Simulation summary

amorphous Ga2O3, O atom (bonded to 3 Ga; 2.65 Å from the defect) at an O vacancy holding one H (charge +1; as H on metal; the missing O was bonded to 3 Ga; nearest metals Ga at 1.9 Å, Ga at 2.2 Å, Ga at 2.6 Å, Ga at 2.7 Å and Ga at 2.9 Å)
functional: r2SCAN
remark: such values missed their lab check; a learned potential made the glass
C_Q(¹⁷O): 5.19 MHz
quadrupole asymmetry parameter η: 0.39

CoSi2(111) (bare, Si-Co-Si termination), surface Co atom (bonded to 7 Si, and to Nb of the adsorbate; 0.6 Å below the adsorbate-free surface's top heavy atom; one of 3 alike) beside reacted NbCl5 (split into Cl3Nb (on Co and Si) and 2 × Cl (on Si)), 0.91 nm⁻² coverage
functional: r2SCAN on r2SCAN+rVV10 geometries
remark: other products may be lower
Bader atomic charge q(Co) in the electronic ground state: -0.99 e
Bader charge of Co with the core hole (hole charge included): -0.72 e
spread of the Co 2p3/2 initial-state shifts across like atoms (highest minus lowest): 0.24 eV

low-density amorphous InGaZnO4 (4.75 g/cm³), O atom (bonded to 2 In and 1 Ga; 3.99 Å from the defect) at interstitial H (charge +1; as a hydroxyl; nearest metals Ga at 2.4 Å, Zn at 2.6 Å, In at 2.7 Å, Ga at 3.2 Å and Zn at 3.3 Å)
functional: r2SCAN
remark: not checked against measurements; a learned potential made the glass; includes a lasting rearrangement of the glass; without the cell's charged background, about 0.2 eV higher per unit of positive charge; with the core hole its sign may differ
initial-state ΔBE(O 1s) vs. the O mean in the defect-free film: -0.06 eV
defect-induced initial-state shift in the O 1s binding energy of the same atom: 0.31 eV

Si(OH)3-F + H3O⁺(aq) (acid hydrolysis, Si–F cleavage), no added explicit waters, c(etchant) = 1 mol dm⁻³, via an associative pathway
functional: r2SCAN-D4/SMD//B3LYP-D4
remark: this method missed its lab check; the change with temperature is unreliable; with so few waters the barrier may be far off
log10(k_Eyring/s⁻¹) per bond at 80 °C with 1 mol/L etchant: -8.0
log10(k_Eyring/s⁻¹) per bond at 160 °C with 1 mol/L etchant: -5.3

Ge on Ga's site with added H near the interface of Si3N4 on the polar faces of GaN, distance from interface 1 3.2 Å, within GaN, (0001) Ga-face in contact with Si3N4
functional: HSE06
remark: one site in one model; the passivant doesn't stay bonded at the defect; not checked against measurements
H binding energy, EF at the valence band top of GaN, reference interstitial H 4.9 Å into GaN, positive when bound: -0.54 eV
E_bind(H) w.r.t. H_i 4.9 Å into GaN, positive if bound, EF = E_midgap of GaN: -0.54 eV

interstitial O near the interface of amorphous HfO2 on amorphous Al2O3, 1.8 Å into the amorphous HfO2 from interface 1, bonded to 2 Al + 1 O at charge +2, bonded to 4 Al at charge -2
functional: HSE06
remark: one site in one model; the defect moves or rebonds away from this site; not converged with the cell's size; its depth differs with its charge; this method missed its lab check; includes rebonding
configuration coordinate displacement ΔQ for the 0/-2 transition: 21.4 amu^½ Å

Si2H6* dissociation to SiH3SiH2* + H* on I/Mo(321) with 6.3 I atoms/nm², supercell area of 1.11 nm²
functional: harmonic transition-state theory on RPBE//rev-vdW-DF2
remark: the layer rearranges into a higher form than its reference, and a lower one may exist; an adsorbate has partly split; the saddle is mainly another motion than the bond's breaking
log10 of the backward rate constant in site⁻¹ s⁻¹ at 300 °C and unit coverages: 4.6

Si(111) slab with I surface coverage of 5.2 atoms per square nanometre, built from the bare (2×2) surface with adatoms and rest atoms, removal of one surface atom as SiI2(g), 1.53 nm² supercell
functional: HSE06//r2SCAN+rVV10
remark: not checked against measurements; a rebuilt layer, which a real surface needn't reach; an upper bound
minimum removal energy over the sites sampled, any ligands coming from the surface: 3.19 eV

MoC [#187], fluorine diffusing interstitially, migration through the C site with F kicking out its occupant, in the [001] direction of maximum diffusivity
functional: r2SCAN+rVV10 + harmonic transition-state theory on rescaled r2SCAN geometries and vibrations
remark: not checked against measurements; most of the impurity would be trapped at vacancies, so a measured diffusivity would be lower
common logarithm of the diffusion constant in m² s⁻¹ at 100 °C: -42.2
common logarithm of the diffusion constant in m² s⁻¹ at 400 °C: -26.2
common logarithm of the diffusion constant in m² s⁻¹ at 800 °C: -18.8
Arrhenius activation energy Ea of diffusion at 400 °C: 2.64 eV
log10 D0 (D0 in m²/s, T = 400 °C): -6.4

Pt2Si [#139], cleavage fracture on (001) planes, fracture surfaces ending in Si and Pt layers respectively, originally 1.49 Å apart
functional: RPBE on rescaled r2SCAN geometries
remark: not checked against measurements
relaxed work of separation W_sep in the 1×1 surface cell (both surfaces combined): 2.97 J/m2
sum of the unrelaxed surface energies of the two cleavage faces (γ1 + γ2): 3.12 J/m2
maximum traction under rigid separation (estimated at the r2SCAN peak-traction opening): 23.6 GPa

α-quartz GeO2, nitrogen-hydrogen pair (N_{O}–H_{i}), charge state 0, C1 symmetry
functional: PBEsol at r2SCAN's lattice
H···O distance from the defect H atom to the nearest acceptor it points toward: 2.159 Å
N–H bond length at the defect: 1.036 Å

[Fe(C2H3N3)2(H2O)4]3+ = [Fe(C2H3N3)2(OH)(H2O)3]2+ + H+ (aqueous), ligand, in any protonation state: 1,2,4-triazole
functional: ωB97M-V/C-PCM//B3LYP-D4 with no outer waters and a literature proton hydration energy
remark: the same calculation in ωB97M-V/SMD missed its lab check
−log Ka at 25 °C: -13.3

the reaction RhCp(CO)2* + O* → Rh(CO)2* + cyclo[CH(O)CHCHCHCH]* on Rh(211) precovered with 7.9 O per nm², 1.78 nm² cell
functional: harmonic transition-state theory on rev-vdW-DF2
remark: this method missed its lab check on clean surfaces' barriers; the layer rearranges into a higher form than its reference, and a lower one may exist; an adsorbate's ring lies on the surface, and has nearly left its metal; may be too fast, as any rise to the separated fragments isn't counted
common logarithm of the rate constant of the forward reaction in s⁻¹ per site, at 200 °C and unit coverages: -2.2
common logarithm of the rate constant of the forward reaction in s⁻¹ per site, at 300 °C and unit coverages: 0.5
common logarithm of the rate constant of the forward reaction in s⁻¹ per site, at 400 °C and unit coverages: 2.4

gas-phase ligand-exchange reaction WHCl4 + AlH3 → WH2Cl3 + AlH2Cl
functional: r2SCAN-D4//ωB97X-D3(BJ)
remark: not checked against measurements; a structure keeps a stray imaginary mode; strong spin-orbit coupling is left out
298 K reaction enthalpy: -81.0 kJ mol⁻¹

gaseous Zn(CH2SiMe3)Cl, name: chloro(trimethylsilylmethyl)zinc
functional: binary-encounter-Bethe (BEB) theory on G0W0 levels//ωB97X-D3(BJ)
remark: this method missed its lab check
total electron ionization (EI) cross-section maximum: 22.1 Å²

zinc-blende GaAs [F-43m], interstitial Pt, neutral
functional: r2SCAN + T-matrix and Boltzmann transport
remark: this method missed its lab check; rough, as an atom is too loosely held to be harmonic
defect concentration for a 10% reduction in lattice thermal conductivity at 300 K: 3.4e+18 cm^-3
defect concentration for a 50% reduction in lattice thermal conductivity at 300 K: 5.5e+19 cm^-3

amorphous In-Zn oxide (In:Zn = 1:1), Zn atom (bonded to 4 O; 2.69 Å from the defect) at an O vacancy (charge +2; the missing O was bonded to 2 In and 2 Zn; nearest metals In at 2.4 Å, In at 2.7 Å, Zn at 2.7 Å, Zn at 2.7 Å and Zn at 2.7 Å)
functional: r2SCAN
remark: such values missed their lab check; a learned potential made the glass
C_Q(⁶⁷Zn): 24.7 MHz
quadrupole asymmetry parameter η: 0.35

P diffusion along the (20-21)[1-210] symmetric tilt grain boundary in hcp Ru
functional: r2SCAN
remark: this method missed its lab check
relative energy of substitutional P, referenced to the most stable P state there: 0.00 eV
E(P_Ru + V_Ru pair) − E(most stable P state there): 1.32 eV
ΔE of the P interstitial or interstitialcy vs. the most stable P configuration there: 1.36 eV

gas-phase ligand-exchange reaction SiHF3 + BH3 → SiH2F2 + BH2F
functional: ωB97X-D3(BJ)
interatomic distance R(Si-H) of the newly created bond in the first product: 1.47 Å
Mayer bond order between the newly bonded Si and H atoms in the first product: 0.95
partial atomic charge (Hirshfeld) on Si in product 1: 0.53 e
d(B–F) of the new bond in the second product: 1.32 Å
B–F Mayer bond order in the second product (new bond): 1.21
q(B) (Hirshfeld, second product): 0.26 e

gas-phase protolysis TaH3Cp2 + HCOOH → TaH2(HCOO)Cp2 + H2
functional: PW6B95-D3(BJ)//ωB97X-D3(BJ)
remark: the same calculation in ωB97M-V missed its lab check on transition metals' reaction enthalpies
298 K reaction enthalpy: -57.7 kJ mol⁻¹

single Ge vacancy in the near-interface region of GeO2 on (001)-oriented Ge, 0.1 Å into the amorphous GeO2 from interface 2, at a site bonded to 1 Ge + 3 O, Fermi level at the VBM of Ge, against Ge
functional: r2SCAN
remark: one site in one model; includes a wider rearrangement of the stack; the carrier is trapped on other atoms nearby; not converged with the cell's size; not checked against measurements
E^f (q = +1): 1.26 eV

an Al vacancy near the interface of Al2O3 on Al0.25Ga0.75N(0001), 0.8 Å into the Al0.25Ga0.75N from interface 1, the Ga face, (0001), of Al0.25Ga0.75N against Al2O3, at a site bonded to 3 N + 1 O
functional: TASK
remark: one site in one model; a metastable level in HSE06; includes a wider rearrangement of the stack; not converged with the cell's size; the same calculation in HSE06 missed its lab check
+2/-1 CTL relative to the Al0.25Ga0.75N VBM: 1.32 eV

gaseous Co(CO)(NO)(PMe3), name: carbonyl(nitrosyl)(trimethylphosphine)cobalt
functional: ωB97X-D3(BJ)
distance from the cobalt centre to a ligand carbon atom: 1.806 Å
distance between the cobalt and nitrogen atoms: 1.713 Å
distance between the cobalt and phosphorus atoms: 2.245 Å
angle subtended at Co by C and N: 126 degrees
angle subtended at Co by C and P: 106 degrees
angle subtended at Co by N and P: 119 degrees

zinc blende InP, sulfur-vacancy pair (S_{P}–Va_{In}), charge 0, spin 1, about Cs symmetry, nucleus: S with 3 In at 2.54 to 2.55 Å, part of the defect, 4.33 Å from the atom with the most spin
functional: DD-PBE0 on HSE06 geometries
remark: the ground state is unsure
e²Qq/h of ³³S: 16.0 MHz
spin density integrated over the atom's Voronoi cell: 0.011 electrons

CH2 adsorbed on Al/Ru-terminated RuAl(110)
functional: rev-vdW-DF2
remark: this method missed its lab check
formation energy with CH4(g) and H2(g) as reference states: 0.64 eV

gas-phase dissociative electron attachment e⁻ + W(CO)5(thf) → W(CO)4(thf)⁻ + CO, thf: tetrahydrofuran
functional: ωB97M-V//ωB97X-D3(BJ)
remark: not checked against measurements
thermodynamic energy threshold E_thr at 0 K: 0.55 eV

monoclinic ZrO2, strontium-hydrogen pair (Sr_{Zr}–H_{i}), energetically preferred configuration in each charge state
functional: DD-r2SCAN
remark: not checked against measurements
lowest eigenvalue of the elastic dipole tensor in charge state -1, with the Fermi level at the VBM (positive for lattice expansion): 16.3 eV
median eigenvalue of Pij for q = -1 and EF = Ev (positive = lattice expansion): 21.5 eV
largest elastic dipole eigenvalue at charge -1, Fermi energy at the valence-band maximum (positive if the lattice expands): 26.3 eV

(Al, P) co-doped monoclinic Hf0.5Zr0.5O2 (P21/c) with 3.12% Al and 3.12% P on the cation sites, zero stress, one Hf15Zr15AlPO64 special quasirandom structure (SQS)
functional: r2SCAN+rVV10
remark: not checked against measurements
min(apc, bpc, cpc): 5.115 Å
bpc (apc ≤ bpc ≤ cpc): 5.142 Å
longest edge of the pseudocubic cell: 5.344 Å

bixbyite Sc2O3, fluorine-zirconium pair (F_{O}–Zr_{Sc}), energetically preferred configuration in each charge state
functional: HSE06
remark: not checked against measurements
(+/0) thermodynamic transition level above the valence band edge: 4.80 eV
pressure coefficient of the (+1/0) charge transition level with respect to the valence band edge: 13 meV/GPa
linear pressure coefficient of E_CBM − ε(+1/0): -5 meV/GPa

4H-SiC, scandium-scandium pair (Sc_{Si}–Sc_{Si}), 4H polytype, charge -1, spin 1/2, on the quasi-cubic site of Si and the quasi-cubic site of Si, about C1 symmetry, nucleus: C with 4 Si at 1.89 to 1.92 Å, 3.04 Å from the atom with the most spin
functional: DD-PBE0 on HSE06 geometries
¹³C Fermi contact term a: 4.33 MHz
dipolar ¹³C hyperfine coupling constant T (A∥ = a_iso + 2T): 4.55 MHz
spin density integrated over the atom's Voronoi cell: 0.040 electrons

Mg-doped 4H-SiC (P6₃mc, 3.0×10²¹ cm⁻³, 6.25% of C sites substituted), periodic array of neutral dopants, site beside 4 Si (quasi-cubic), at the undoped r2SCAN lattice, site symmetry 1, no spin-orbit coupling
functional: HSE06 on r2SCAN geometries
remark: not checked against measurements; the structure may be peculiar to so small a cell; another form is close in energy, and other methods may prefer it; the conduction band edge is ill-defined
doping-induced shift of the lowest level of the split conduction band edge: -0.797 eV
spectral weight of the lowest level formed by splitting of the conduction band edge Ec: 8 %
energy shift on doping of the second-lowest component of the split conduction band minimum: -0.157 eV
spectral weight of the second-lowest sublevel of the split CBM: 23 %
dopant-induced energy shift of the third-lowest level arising from conduction-band-edge splitting: -0.071 eV
spectral weight of the third-lowest level into which the conduction band edge splits: 13 %

hydroxylated (101) surface of α-cristobalite SiO2, 4.9 OH nm⁻², all single silanols, reaction O-SiH2(NEt2)* + OH → O-SiH(NEt2)(OH)* + H (ligand's substitution by a radical; following O-H* + SiH2(NEt2)2 → O-SiH2(NEt2)* + HNEt2; the grafted Si is bonded to one O of the surface), 1.63 nm² supercell
functional: HSE06-D3(BJ)//r2SCAN+rVV10
remark: not checked against measurements; includes a rearrangement after desorption
E_des (product): -0.28 eV